## CaAg2V4O12 (P4/nbm, No. 125), at T = 300 K
r²SCAN results
a-axis lattice thermal conductivity: 1.6 W m-1 K-1
lattice thermal conductivity κl in the b direction: 1.6 W m-1 K-1
κL along c: 1.8 W m-1 K-1

## TmNbO4 (C2/c, No. 15), at T = 600 K
r²SCAN results
median phonon MFP for thermal transport: 7.0 nm
median velocity of the phonons responsible for heat conduction: 2.8 km/s
median relaxation time of heat-carrying phonons: 2.3 ps

## Sr6Si2NF (Fm-3m, No. 225), electrons in the conduction band
r²SCAN with spin–orbit coupling results
remark: The undoped crystal's own electrons and holes change the coefficient by 10 μV/K or more up to 10¹⁹ per cm³ at 600 K and up to 10¹⁹ at 900 K, and the second set's often at heavier doping and lower temperature too. Those values, of which some even have their sign reversed, hang on the gap, and on giving electrons and holes the same relaxation time. r2SCAN usually makes a gap too narrow. HSE06 gives these bands a gap of 0.38 eV
S (300 K, doping 1e+18 cm⁻³): -301 μV/K
S (300 K, doping 1e+19 cm⁻³): -141 μV/K
S (300 K, doping 1e+20 cm⁻³): -52 μV/K

## SrGe2O5 (Cmce)
r²SCAN results
Raman shift Δν̃ of the most intense peak: 570 cm⁻¹
percent of the area under the Raman spectrum due to the strongest band: 32
Raman efficiency of the strongest peak: 110 ×10⁻⁹ per cm per sr
total Raman scattering efficiency: 340 ×10⁻⁹ per cm per sr
average electronic contribution to the dielectric constant: 3.62

## YNi3Al9 (R32, No. 155)
r²SCAN results
Tc assuming an effective Coulomb repulsion μ* of 0.10: 0.00 K
Tc assuming an effective Coulomb repulsion μ* of 0.16: 0.00 K

## Cu3(PO4)2 (P-1, No. 2)
r²SCAN results
root-mean-square displacement of copper atoms along a at 298 K: 0.094 Å
rms vibrational amplitude of Cu in the b direction at 298 K: 0.110 Å
r.m.s. amplitude of thermal vibration of Cu along the c-axis at T = 298 K: 0.078 Å
root-mean-square displacement of phosphorus atoms along a at 298 K: 0.067 Å
rms vibrational amplitude of P in the b direction at 298 K: 0.079 Å
r.m.s. amplitude of thermal vibration of P along the c-axis at T = 298 K: 0.065 Å

## NiAs-type MgSe (P63/mmc)
r²SCAN results
root-mean-square displacement of Mg along one axis at 0 K: 0.061 Å
root-mean-square displacement of Se along one axis at 0 K: 0.042 Å

## GaCrS3 (Pnma, No. 62), at T = 300 K
r²SCAN results
phonon frequency below which 50% of the heat is carried for a grain size of 100 nm: 85 cm⁻¹
phonon frequency below which 90% of the heat is carried for a grain size of 100 nm: 161 cm⁻¹

## BiBO3 (P21/c)
r²SCAN results
phonon cutoff frequency: 1355 cm⁻¹
highest Γ-point LO phonon wavenumber: 1355 cm⁻¹
phonon band centre: 472 cm⁻¹
Debye temperature ΘD based on the mean phonon frequency ⟨ω⟩: 905 K
largest gap in the phonon spectrum: 245 cm⁻¹
zero-point vibrational energy (ZPVE): 87.8 meV per atom

## Ga2S3 (I41md)
r²SCAN and r²SCAN+rVV10 results
largest component of the Pockels tensor: 1.62 pm/V
max. electro-optic FOM (n³r): 15.8 pm/V
maximum electro-optic figure of merit n³r/ε (ε along the field): 2.41 pm/V

## GdWO4Cl (C2/m, No. 12)
r²SCAN results
energy above the ground-state hull: 0.0 meV per atom
cohesive energy of the solid: 6.33 eV atom⁻¹
mass density: 5.83 g/cm3
energy of formation including the spin-orbit interaction: -2.801 eV atom⁻¹

## graphite (C) (P63/mmc), at 300 K
r²SCAN+rVV10 results
phonon frequency below which 50% of the heat is carried: 289 cm⁻¹
phonon frequency below which 90% of the heat is carried: 560 cm⁻¹

## MgS (F-43m, No. 216)
r²SCAN results
mean linear thermal expansivity at 100 K: 0.2 ppm/°C
mean linear thermal expansivity at 200 K: 4.0 ppm/°C
mean linear thermal expansivity at 300 K: 5.5 ppm/°C
mean linear thermal expansivity at 400 K: 6.2 ppm/°C
mean linear thermal expansivity at 500 K: 6.6 ppm/°C
mean linear thermal expansivity at 700 K: 6.9 ppm/°C
measured: MgS (cubic, Fm-3m): linear thermal expansion coefficient = 14.6 10⁻⁶/K

## Li5TaO5 (C2/m, No. 12)
r²SCAN results
root-mean-square displacement of Li along one axis at 298 K: 0.107 Å
root-mean-square displacement of Ta along one axis at 298 K: 0.060 Å
root-mean-square displacement of O along one axis at 298 K: 0.085 Å

## Mg2SnS4 (Pnma, No. 62), hole carriers
r²SCAN with spin–orbit coupling results
S (900 K, doping 1e+18 cm⁻³): 782 μV/K
S (900 K, doping 1e+19 cm⁻³): 584 μV/K
S (900 K, doping 1e+20 cm⁻³): 386 μV/K
S (900 K, doping 1e+21 cm⁻³): 193 μV/K

## Dy3Ga2 (I4/mcm), Ga 2p core level, reference: gallium, in space group 64
r²SCAN results
core-electron binding energy (CEBE) measured from the Fermi level: 1115.39 eV
chemical shift of the core level: -1.01 eV
initial-state contribution to the binding energy shift: -0.91 eV
final-state contribution to the core-level shift: -0.10 eV

## Ca2InAlS5 (Cmc21, No. 36)
r²SCAN results
largest thickness-shear coupling k²: 3.2 %
max. e31,f (clamped film): 0.18 C/m2
highest figure of merit for piezoelectric energy harvesting: 0.23 GPa

## Sr3Ga2Sb4 (C2/c, No. 15)
r²SCAN+rVV10 results
remark: without LO-TO splitting
highest phonon wavenumber at q = 0 (without LO–TO splitting): 202 cm⁻¹

## monoclinic HfO2 (P21/c, No. 14)
r²SCAN results
electron Fröhlich coupling constant: 2.79
Eb (electron polaron): 231 meV
electron-polaron mass m_pol: 3.0 mₑ
Fröhlich coupling constant α for holes: 3.82
polaron binding energy Ep (holes): 322 meV
polaron-renormalized hole effective mass: 6.6 mₑ

## ScMg2Rh3 (P-3m1, No. 164)
r²SCAN results
temperature coefficient of resistivity at 300 K: 0.36 % per K
electrical resistivity at 77 K: 0.67 μΩ-cm
ρ_wire (8 nm, 300 K, best of three axes): 18 μΩ-cm
300 K current-weighted mean free path of conduction electrons: 24 nm
Drude relaxation time at 300 K: 31 fs
electronic thermal conductivity from the Wiedemann–Franz law at 300 K: 170 W m-1 K-1

## Sn2GeS4 (Cm)
r²SCAN+rVV10 results
remark: has imaginary modes
most negative phonon frequency: -53 cm⁻¹
phonon cutoff frequency: 421 cm⁻¹
highest Γ-point LO phonon wavenumber: 420 cm⁻¹

## Nb2PtSe2S4 (C2/m, No. 12)
r²SCAN+rVV10 results
root-mean-square displacement of Pt along one axis at 298 K: 0.094 Å
root-mean-square displacement of Nb along one axis at 298 K: 0.081 Å
root-mean-square displacement of Se along one axis at 298 K: 0.089 Å
root-mean-square displacement of S along one axis at 298 K: 0.092 Å

## BaYSe2F (P4/mmm, No. 123), hole carriers
r²SCAN with spin–orbit coupling results
S (900 K, doping 1e+18 cm⁻³): 641 μV/K
S (900 K, doping 1e+19 cm⁻³): 444 μV/K
S (900 K, doping 1e+20 cm⁻³): 263 μV/K
S (900 K, doping 1e+21 cm⁻³): 138 μV/K

## AgSnF5 (C2/c, No. 15), hole carriers
HSE06 with spin–orbit coupling results
remark: The holes are so heavy that they may hop rather than move in bands, which the calculation assumes
S (300 K, doping 1e+18 cm⁻³): 784 μV/K
S (300 K, doping 1e+19 cm⁻³): 586 μV/K
S (300 K, doping 1e+20 cm⁻³): 388 μV/K
S (300 K, doping 1e+21 cm⁻³): 196 μV/K